DFT results

* Ni at the Σ3 symmetric tilt GB (coherent twin, plane (112), axis [1$\bar{1}$0]) in bcc Mo, substituting for Mo, 2.74 solute atoms per nm²: r2SCAN closest Ni-Mo approach 2.65 angstrom, net atomic charge of the Ni solute from Bader analysis -0.49 e, Δδ$_n$ (normal expansion, relative to clean GB) -0.10 angstrom
* non-crystalline In–Ga–Zn oxide with [In]:[Ga]:[Zn] = 5:1:6, O atom (neighbours Zn at 1.96 Å (which has 4 O), Zn at 2.02 Å (4 O), In at 2.09 Å (4 O), Zn at 2.10 Å (4 O); 2.3 Å from the defect) at an O vacancy (charge 0; the missing O was bonded to 2 In and 2 Zn; nearest metals Zn at 2.1 Å, In at 2.3 Å, Zn at 2.3 Å, In at 2.5 Å and Zn at 2.9 Å): LAK with a full core hole on r²SCAN geometries (remark: such values missed their lab check; a learned potential made the glass; it may ionize in a larger cell) defect-induced shift of the same atom's O K-edge onset -0.33 eV, O K-edge XAS centroid shift vs. the same atom in the defect-free structure 0.00 eV
* beta-Si$_3$N$_4$, complex formed by an O substitutional on N and a Si monovacancy, charge -3, on the N site with 3 Si at 1.73 Å: r2SCAN mean QTAIM charge q(Si) of 2 atoms 2.2 Å from the centre of the defect 3.12 e, Q_N (Bader, single atom at r = 2.3 Å from the defect centre) -2.21 e, mean QTAIM charge q(N) of 2 atoms 2.4 Å from the centre of the defect -2.21 e, Q_N (Bader, single atom at r = 2.8 Å from the defect centre) -2.31 e, mean QTAIM charge q(Si) of 2 atoms 3.0 Å from the centre of the defect 3.08 e, mean QTAIM charge q(N) of 2 atoms 3.0 Å from the centre of the defect -2.31 e
* isolated neutral As–Pb atom pair, lowest electronic state found, head-on collision, by centre-of-mass energy: scalar-relativistic MP2 (remark: not checked against measurements; less sure, as one determinant describes the pair poorly) apsis of the collision at 1000 eV 0.700 angstrom
* self-supporting (101)-cut sheet of tetragonal anatase (I41/amd) TiO$_2$ made up of 4 layers of cations, 2×1 cell, with 2 HF taken up on each face per 39 Å² cell: r²SCAN+rVV10 (remark: not checked against measurements) in-plane surface stress τ in the direction of the 7.55 Å cell vector (positive in tension) 0.33 N/m, surface stress perpendicular to the 7.55 Å cell edge (tensile positive) 0.72 N/m, absolute off-diagonal component of the surface stress tensor, with one axis along the 7.55 Å cell edge 0.00 N/m
* 4H-SiC (P6$_3$mc), Pt substitutional on C, 4H polytype, quasi-cubic (k) C site, charge +2, no free-carrier scattering, 1e20 defects/cm³: r²SCAN + T-matrix and Boltzmann transport (remark: this method missed its lab check on dopants that give free carriers; the defect's scattering is probably a little low) κ$_L$ (⊥ c, 300 K) 122 W/mK, c-axis lattice thermal conductivity κ$_L$ at 300 K 104 W/mK
* Mg in place of Zn paired with a vacancy of O at the 180° domain wall on (21-30) in wurtzite ZnO, an IDB* with a kink every 2½ cells, whose step moves those kinks, charge 0, defect at (0.333, 0.667, 0) and (0.333, 0.667, -0.5) of the non-polar parent's cell, one defect per 89 Å² of wall: r²SCAN+rVV10 distance from Mg to its nearest bonded neighbor at the lowest-energy domain-wall site 1.92 angstrom, net Bader charge of Mg at its preferred position at the wall 1.73 e, shortest bond length of Mg in the energetically favored domain 1.95 angstrom, QTAIM (Bader) net charge of Mg in its favored domain 1.73 e
* clean Ru(0001), In atom (in ClIn; bonded to Cl, and to 3 Ru of the surface) of reacted InCl3 (split into ClIn (on Ru) and 2 × Cl (on Ru)), coverage 0.99 per nm²: r²SCAN ΔSCF on r²SCAN+rVV10 geometries (remark: its lab check passed, but had no case like this; its calibration, in a metal, may not carry over; other products may be lower) In 3d5/2 BE (vs. E$_F$, one-point calibration to experiment) 443.91 eV
* organosilicate glass (SiCOH) with one methyl group to each Si (modelled as Si22C22O33H66), reaction Si-O + NH3 → Si-NH2 + H-O of one molecule with one Si-O bond, at one 1.62 Å bond picked as typical, with the attacked Si bonded to 3 O and 1 C, and the leaving O to 2 Si at an angle of 150° to the bond, with the molecule beside it, before it reacts: r²SCAN+rVV10 (remark: the glass is a bond-switching model) Bader charge on the attacked Si atom 3.16 e, net atomic charge of the leaving O from Bader analysis -1.65 e, partial charge (Bader) on the molecule's N -1.17 e, partial charge (Bader) on the transferred H 0.39 e
* aqueous reaction of water with the SiGe model cluster Ge(SiH$_3$)$_3$-SiH$_3$ that breaks the Ge–Si bond, 3 further explicit waters, in pure water, an alternative to the lowest path found, direct path with no adduct: PBE0-D3(BJ)/SMD//B3LYP-D4 (remark: this method missed its lab check; ωB97M-V's barriers for Ge and SiGe are far above those from measured etch rates) largest free energy barrier at 25 °C measured from the reactants or any preceding minimum 222.5 kJ mol⁻¹
* the gas-phase abstraction Ni(tmeda)Cl2 + CH3 → Ni(CH3N(CH2)CH2CH2N(CH3)CH3)Cl2 + CH4, tmeda: tetramethylethylenediamine: transition-state theory with Eckart tunneling on ωB97M-V//ωB97X-D3(BJ) (remark: not checked against measurements; spin-contaminated) log₁₀[k$_∞$(100 °C)/(cm³ molec⁻¹ s⁻¹)] -29.7, log₁₀[k$_∞$(200 °C)/(cm³ molec⁻¹ s⁻¹)] -26.6, log₁₀[k$_∞$(300 °C)/(cm³ molec⁻¹ s⁻¹)] -24.5, log₁₀[k$_∞$(400 °C)/(cm³ molec⁻¹ s⁻¹)] -22.9
* the aqueous cleavage of the Si-H bond of Si(OH)3-H by F⁻, 3 further explicit waters, etchant at 1 mol/L, associative path: B3LYP-D4/C-PCM (remark: this method missed its lab check) increase in Gibbs energy at 25 °C across the pair of points setting the barrier in ωB97M-V 91.9 kJ mol⁻¹
* an isolated pair of neutral Mn and Xe atoms, lowest electronic state found, relative to the separate atoms: scalar-relativistic r²SCAN (remark: not checked against measurements) pair interaction energy at an interatomic distance of 2.2 Å 2.234 eV, pair interaction energy at an interatomic distance of 2.4 Å 1.284 eV, pair interaction energy at an interatomic distance of 2.6 Å 0.787 eV, pair interaction energy at an interatomic distance of 2.8 Å 0.500 eV, pair interaction energy at an interatomic distance of 3 Å 0.321 eV, pair interaction energy at an interatomic distance of 3.25 Å 0.183 eV
* solid Zr(C6H7N2)2(NMe2)2 (C6H7N2 has SMILES CN=c1cccc[n-]1), molecular crystal, space group Fdd2, 2 formula units per primitive cell, hypothetical packing copied from the Ti analogue: rev-vdW-DF2 (remark: this method missed its lab check on differences between like compounds; this functional's sublimation energies depend on the pseudopotentials) ΔE$_{sub}$ (static, no vibrations) 129.1 kJ mol⁻¹, enthalpy of sublimation at 298 K, estimated as the static sublimation energy minus 2RT 124.1 kJ mol⁻¹, cohesive energy of the crystal relative to unrelaxed molecules 132.5 kJ mol⁻¹, single-molecule energy change on optimisation in vacuo from the solid-state geometry -3.4 kJ mol⁻¹
* surface step Ti(C$_2$H$_5$)Cl$_3$* + H* ⟶ TiCl$_3$* + C$_2$H$_6$* on Al$_3$Ti(110) terminated by Al: rev-vdW-DF2 (remark: this method puts whole depositions too far uphill) Δ$_r$E for separately adsorbed species -0.17 eV
* low-density a-InGaZnO$_4$ (ρ = 5.24 g/cm³), In atom (bonded to 5 O; 3.70 Å from the defect) at interstitial H (charge +1; as a hydroxyl; nearest metals Zn at 2.6 Å, Zn at 2.6 Å, In at 2.8 Å, In at 2.9 Å and Ga at 3.2 Å): HSE06 on r²SCAN geometries (remark: such values missed their lab check, which had only other elements; a learned potential made the glass) C_Q(¹¹⁵In) 317 MHz
* freestanding (111)-oriented Hf$_{0.5}$Zr$_{0.5}$O$_2$ thin film 8 cation layers thick, cut from the ferroelectric orthorhombic Pca2_1 phase, polar axis c, Hf and Zr in alternate planes, with 4 H2O taken up on each face and 1 × (H⁺ taken off on the positive face and H⁺ added on the negative face) per 45 Å² cell: LDA on r²SCAN+rVV10 geometries (remark: not checked against measurements; some molecules are loosely bound and turn easily; sensitive to the arrangement of H) E$_{vac}$ at the face with positive polarisation charge referenced to E$_{vac}$ at the face with negative polarisation charge 1.18 eV
* gas-phase dipolar dissociation e⁻ + RuH$_2$(CO) → RuH$_2$⁻ + CO⁺ + e⁻: PBE0-D3(BJ)//ωB97X-D3(BJ) (remark: not checked against measurements) thermochemical onset at 0 K 15.64 eV
* CH* → C* + H* on Rh(211): optB88-vdW//rev-vdW-DF2 (remark: the same calculation in rev-vdW-DF2 missed its lab check) reaction barrier measured from the adsorbed reactant 0.81 eV
* non-crystalline In–Ga–Zn oxide with [In]:[Ga]:[Zn] = 1:3:2, Ga atom (bonded to 4 O at 1.82 to 1.89 Å) (the 2nd highest in coupling of 3 such), defect-free, quenched sample 1: r2SCAN (remark: such values missed their lab check; a learned potential made the glass) ⁷¹Ga C_Q 19.4 MHz, electric field gradient asymmetry parameter 0.39
* bare ruthenium(0001) versus amorphous HfO$_2$, OH coverage 6.7 nm⁻², initial uptake of tetrakis(dimethylamido)hafnium after the inhibitor butanal (100 Pa; a full layer wherever it stays), precursor at 10 Pa: transition-state theory on optB88-vdW//r²SCAN+rVV10 (no better than guessing on published processes) (remark: r2SCAN+rVV10 missed its lab check on sticking probabilities; first steps on ideal surfaces, not a film's selectivity; one patch of a glass that a learned potential made; this approach missed its lab check on selectivity; uptake on HfO2 is rough; uptake on Ru(0001) may be too high) decadic logarithm of the uptake rate ratio r(Ru(0001))/r(HfO$_2$) at 150 °C -14.3, decadic logarithm of the uptake rate ratio r(Ru(0001))/r(HfO$_2$) at 250 °C -13.6, decadic logarithm of the uptake rate ratio r(Ru(0001))/r(HfO$_2$) at 350 °C -13.1
* a vacancy of Ba at the 180° domain wall on (100) in tetragonal BaTiO3, with a and b clamped to SrTiO3, charge -2, defect at (0, 0, 0) of the non-polar parent's cell, one defect per 65 Å² of wall, wall moving held flat: r²SCAN on r²SCAN+rVV10 geometries (remark: not checked against measurements) barrier to domain-wall motion in the defect-free reference, same wall area 0.312 eV
* ZrB$_2$ (P6/mmm), Mo diffusing by the vacancy mechanism, on Zr's site, paired with a vacancy of Zr: optB86b-vdW on r²SCAN geometries (remark: not checked against measurements; activation energies built on it missed their lab check) barrier to migration parallel to the (001) plane 6.43 eV, upper bound on the barrier to 3D long-range migration, E$_m$ 8.40 eV, highest transition-state energy among the impurity hops, referenced to the ground-state impurity–vacancy complex 6.43 eV
* clean Cu(111), Zn atom (bonded to 2 Cl, and to 3 Cu of the surface) of intact adsorbed ZnCl2, coverage 1.14 per nm²: r²SCAN ΔSCF on r²SCAN+rVV10 geometries (remark: not checked against measurements; at best metastable, as a reacted form is lower) E$_B$(Zn 2p3/2) + Φ(adsorbate-free surface) − E$_B$(Zn 2p3/2 of Zn bonded to 2 Cl in gas-phase ZnCl$_2$) -4.26 eV, initial-state component of the Zn 2p3/2 XPS chemical shift with respect to Zn coordinated by 2 Cl in gaseous ZnCl$_2$, after addition of the adsorbate-free substrate's work function -0.85 eV, Zn 2p3/2 binding-energy shift due to final-state effects, relative to zinc bonded to 2 chlorine atoms in gaseous ZnCl$_2$, after adding the work function of the surface without adsorbates -3.41 eV